Computed values

Compound	Case	Theory	Remark	Result
the 180° domain wall on (10-10) in R3c LiTaO3	the X wall, at -1% biaxial strain across the polar axis	r2SCAN+rVV10	not checked against measurements	change in polarization across the wall 126.5 μC/cm²; expansion across the wall 1 pm; largest Bloch-like polar displacement in the wall 0.000 Å
180° DW on (100) in tetragonal BaTiO$_{3}$	out-of-plane-polarized, biaxial in-plane strain ε$_{∥}$ = -0.5%	r2SCAN	not checked against measurements	change in polarization across the wall 85.8 μC/cm²
the 180° domain wall on (010) in polar orthorhombic (Pca21) HfO2	with the tetragonal pattern reversed and the polar layers in register, which is locally Pbca, at -1% biaxial strain across the polar axis	PBEsol	not checked against measurements	change in polarization across the wall (with oxygen crossing the cation plane) 134.5 μC/cm²
180° ferroelectric domain wall parallel to (010) in the polar orthorhombic (Pca2_1) phase of Zr$_{0.75}$Hf$_{0.25}$O$_{2}$	with the tetragonal pattern kept and the polar layers shifted by half a cell, cations ordered with one Hf in each 12-atom cell	r2SCAN+rVV10	not checked against measurements	change in polarization across the wall (with oxygen staying in its cation tetrahedron) 107.8 μC/cm²; expansion across the wall 8 pm
180° ferroelectric domain wall parallel to (100) in the polar orthorhombic (Pca2_1) phase of Hf$_{0.5}$Zr$_{0.5}$O$_{2}$	with the tetragonal pattern kept and the polar layers in register, cations ordered in planes that alternate along c	r2SCAN+rVV10	not checked against measurements	change in polarization across the wall (with oxygen crossing the cation plane) 134.4 μC/cm²; expansion across the wall 2 pm
the 180° domain wall on (100) in tetragonal PbTiO3	at +2% biaxial strain across the polar axis	r2SCAN+rVV10	not checked against measurements	change in polarization across the wall 165.3 μC/cm²; expansion across the wall -1 pm; largest Bloch-like polar displacement in the wall 0.340 Å
the 180° domain wall on (11-20) in wurtzite AgI	the armchair inversion boundary, at -3% biaxial strain across the polar axis	r2SCAN	not checked against measurements	change in polarization across the wall 48.8 μC/cm²
180° ferroelectric domain wall parallel to (010) in the polar orthorhombic (Pca2_1) phase of ZrO$_{2}$	with the tetragonal pattern reversed and the polar layers shifted by half a cell, strained across the polar axis by +3% along a and 0% along b	r2SCAN	not checked against measurements	change in polarization across the wall (with oxygen staying in its cation tetrahedron) 86.1 μC/cm²
w-CuI with a 180° domain wall on (10$\bar{1}$0)	zigzag 180° wall with IDB* atomic structure, -3% biaxial strain ⊥ P$_{s}$	PBEsol	not checked against measurements	change in polarization across the wall 58.6 μC/cm²
w-CuBr with a 180° domain wall on (31$\bar{4}$0)	stepped IDB* (a kink each 3½ cells), propagating through movement of those kinks	r2SCAN+rVV10	not checked against measurements	change in polarization across the wall 60.5 μC/cm²
the 180° domain wall on (110) in polar orthorhombic (Pca21) Hf0.75Zr0.25O2	with the tetragonal pattern kept and the polar layers in register, cations ordered with one Zr in each 12-atom cell	r2SCAN+rVV10	not checked against measurements	change in polarization across the wall (with oxygen staying in its cation tetrahedron) 108.0 μC/cm²; expansion across the wall 1 pm
the 180° domain wall on (100) in polar orthorhombic (Pca21) Hf0.75Ce0.25O2	with the tetragonal pattern kept and the polar layers shifted by half a cell, cations ordered with one Ce in each 12-atom cell	r2SCAN+rVV10	not checked against measurements	change in polarization across the wall (with oxygen staying in its cation tetrahedron) 96.8 μC/cm²; expansion across the wall 5 pm